Calculations on La3GaTe2 (Fddd, no. 70) with r2SCAN+rVV10 yield a heat of formation of -1.45 eV per atom.
Calculations on MnPd12Au3 (P4/mmm, no. 123) with r2SCAN yield a manganese electric field gradient (Vzz) of -0.40 ×10²¹ V/m², a (Vxx − Vyy)/Vzz at the Mn site of 0.00, a size of the Mn NMR quadrupolar coupling CQ of 3.16 MHz and a highest zero-field quadrupole resonance frequency of the Mn nuclei of 0.947 MHz.
Calculations on Ti4Rh3Zn (P4/mmm) with r2SCAN yield an ε′(633 nm) of 2.3 and an imaginary part of the dielectric function at 633 nm of 19.
With r2SCAN+U, we obtain for KNaCuP2O7 (P21/c, no. 14) an average Bader volume per K atom of 19.7 Å^3, an average Bader volume per Na atom of 8.6 Å^3, an average Bader volume per Cu atom of 11.0 Å^3, an average Bader volume per P atom of 2.9 Å^3 and an average Bader volume per O atom of 16.8 Å^3.
Calculations on SrAgSn3 (I4mm, no. 107) with r2SCAN yield an Ag 4d electron count per atom (filled states) of 9.8, an EF-referenced center of mass of the occupied Ag 4d partial DOS of -5.60 eV, a Sn 5s electron count per atom (filled states) of 1.6, an EF-referenced center of mass of the occupied Sn 5s partial DOS of -7.34 eV, a Sn 5p electron count per atom (filled states) of 2.9 and an EF-referenced center of mass of the occupied Sn 5p partial DOS of -3.07 eV.
Calculations on Sr3CuGe2 (Pnma, no. 62) with r2SCAN yield a heat of formation of -0.52 eV per atom.
In experiments on Mo2N (fcc, Fm-3m), the density is 9.46 g/cm³. Calculations on Mo2N (dimolybdenum nitride) (P63/mmc, no. 194) with r2SCAN (remark: elastically unstable) yield a ρ of 9.48 g cm⁻³.
Calculations on KCe2Te4Se2 (C2/m, no. 12) with r2SCAN+rVV10 yield a heat of formation of -1.38 eV per atom.
With r2SCAN, we obtain for NdScGe (I4/mmm, no. 139) an unscreened plasma frequency of 2.16 eV, a root-mean-square Fermi velocity of 2.95 ×10⁵ m/s, a ρλ of 33.8 ×10⁻¹⁶ Ω m², an ωp,min of 1.48 eV, an ωp,max of 2.44 eV and a ρ × λ (best axis) of 26.7 ×10⁻¹⁶ Ω m².
Calculations on rock-salt sodium bromide with r2SCAN+rVV10 yield an electron density-of-states effective mass of 0.33 m0, a Nc at 300 K of 4.7e+18 cm⁻³, a hole effective mass mh* of 2.3 m0, a mdh* of 5.9 m0, an effective density of states in the valence band at 300 K of 3.6e+20 cm⁻³ and an energy separation between the two highest valence bands of 0.00 eV.
Calculations on RhCu2 (P-3m1, no. 164) with r2SCAN yield a shortest Cu–Cu distance of 2.51 Å and a shortest Rh–Rh distance of 2.62 Å.
Calculations on YAcNpO6 (P-31c, no. 163) with HSE06 yield a computed band gap Eg of 3.95 eV.
Calculations on Ta6MoPd (I4/mmm, no. 139) with r2SCAN yield a single-crystal elastic constant C11 of 348 GPa, a single-crystal elastic constant C12 of 156 GPa, a single-crystal elastic constant C13 of 172 GPa, a single-crystal elastic constant C33 of 283 GPa, a single-crystal elastic constant C44 of 105 GPa and a single-crystal elastic constant C66 of 65.9 GPa.
With r2SCAN shifted to the HSE06 gap, we obtain for Ca3TeO6 (R-3) a direct absorption onset at α = 1 μm⁻¹ of 5.52 eV, a computed onset energy in excess of the band gap Eg of 0.56 eV, a direct absorption onset at α = 10 μm⁻¹ of 6.04 eV, a direct contribution to the absorption coefficient at 589 nm of 0.00 per μm and an ideal PCE at 0.5 μm absorber thickness (direct transitions only) of 0.0 %.
Calculations on CaRuF6 (C2/m, no. 12) with r2SCAN+rVV10 yield a calcium electric field gradient (Vzz) of -3.23 ×10²¹ V/m², a (Vxx − Vyy)/Vzz at the Ca site of 0.95, a size of the Ca NMR quadrupolar coupling CQ of 3.19 MHz, a highest zero-field quadrupole resonance frequency of the Ca nuclei of 0.616 MHz, a ruthenium electric field gradient (Vzz) of 21.7 ×10²¹ V/m² and a (Vxx − Vyy)/Vzz at the Ru site of 0.09.
With r2SCAN+rVV10, we obtain for Au2SnTe3 (Imm2) a single-crystal elastic constant C44 of 21.5 GPa, a single-crystal elastic constant C55 of 18.8 GPa and a single-crystal elastic constant C66 of 9.0 GPa.